Computed values

r2SCAN+rVV10//rev-vdW-DF2 predicts that COOH adsorbed on Mo(110) precovered with 10.7 O per nm² (1.12 nm² cell) (remark: the same calculation in rev-vdW-DF2 missed its lab check on clean surfaces; the layer has a lower arrangement that the search missed) has a formation energy relative to H2O(g), CH4(g) and H2(g) of 0.71 eV and a coverage-induced change in adsorption energy from the clean surface (positive if weaker) of 0.10 eV.

transition-state theory on r2SCAN+rVV10 gives the reaction [C2H3O2]* + HfCl4 → Cl* + [C2H3O2]HfCl3 at a full inhibitor layer of acetic acid (bound by AcOH + OH* → C2H3O2* + H2O; 3.4 per nm²), less one molecule per cell, on amorphous SiO2 with 4.1 OH per nm² (1.45 nm² cell, gas at 10 Pa) (remark: not checked against measurements; one patch of a glass that a learned potential made; the slab has a lower form; with estimated vibrations) a log10 of the net rate per site in s⁻¹ at 150 °C, ignoring competing reactions of -4.7, a log10 of the net rate per site in s⁻¹ at 250 °C, ignoring competing reactions of -2.8 and a log10 of the net rate per site in s⁻¹ at 350 °C, ignoring competing reactions of -2.4.

transition-state theory on rev-vdW-DF2//r2SCAN+rVV10 predicts that (2,4-dimethylpentadienyl)(ethylcyclopentadienyl)ruthenium adsorbed on clean (0001) surface of ruthenium (surface cell area 1.01 nm², p = 10 Pa) (remark: this method missed its lab check on desorption; crowded by its periodic images; the adsorbed molecule has a nearly broken bond) has a log₁₀ of the equilibrium fractional surface coverage of the undissociated molecule at 250 °C, reactions excluded of 0.0.

HSE06 (relaxed in HSE06) predicts that a molecule of O2 occupying an interstice in an amorphous oxide of In and Ga in the atomic ratio 1:2 (void-adjacent site where it sits as triplet O2 in charge state 0, neither O bonded to a metal) (remark: a learned potential made the glass; not checked against measurements, and a related check on crystals missed; one site in one model) has a (0/2-) defect level below the bottom of the conduction band of 1.08 eV, a (0/1-) defect level below the bottom of the conduction band of 1.50 eV and a (1-/2-) defect level below the bottom of the conduction band of 0.66 eV.

r2SCAN+rVV10 gives the initially bare monoclinic HfO2 (-111) surface after exchanging 0.8 O nm⁻² for 2 Br apiece (cell area 1.31 nm²) a mean net atomic charge (Bader) of added Br with 2 Hf neighbours of -0.67 e and an average Br-Hf distance for added Br with 2 bonded Hf neighbors of 2.837 Å.

HSE06 gives a zirconium–oxygen divacancy in monoclinic O2Zr (defect charge -1, S = 1/2, O position (3 × Zr, d_avg = 2.09 Å), ~C1 point symmetry) (remark: this charge is never the stable one) a total spin-up minus spin-down population of the O atoms of 1.03 electrons and a total spin-up minus spin-down population of the Zr atoms of -0.03 electrons.

r2SCAN predicts that an O atom (bonded to 1 In, 1 Ga and 1 Zn; 2.71 Å from the defect) at an O vacancy holding two H (charge 0; as two H on metals; the missing O was bonded to 1 In, 1 Ga and 1 Zn; nearest metals Ga at 1.9 Å, Zn at 2.3 Å, In at 2.5 Å, Ga at 2.8 Å and Ga at 3.1 Å) in InGaZnO4 with an amorphous structure (remark: not checked against measurements; a learned potential made the glass; includes a lasting rearrangement of the glass; with the core hole its sign may differ) has an O 1s BE shift (initial state only) vs. mean O BE of the defect-free film of 0.23 eV and an initial-state O 1s core-level binding energy shift relative to the same atom in the defect-free structure of -0.06 eV.

transition-state theory on r2SCAN+rVV10 gives the reaction Ru(C6H6)(chd) → Ru(chd)* + C6H6* (Ru(C6H6)(chd) = (benzene)(1,3-cyclohexadiene)ruthenium) at a full inhibitor layer of aniline (bound by aniline → C6H6N* + ½ H2; 4.5 per nm²) on clean TiN(100) surface (surface cell area 1.78 nm², p = 10 Pa) (remark: not checked against measurements; a structure isn't fully relaxed; from a constrained structure, not a true saddle; the final products' energy is unknown; with estimated vibrations) a log10 of the net rate per site in s⁻¹ at 150 °C, ignoring competing reactions of -73.3, a log10 of the net rate per site in s⁻¹ at 250 °C, ignoring competing reactions of -59.5 and a log10 of the net rate per site in s⁻¹ at 350 °C, ignoring competing reactions of -50.1.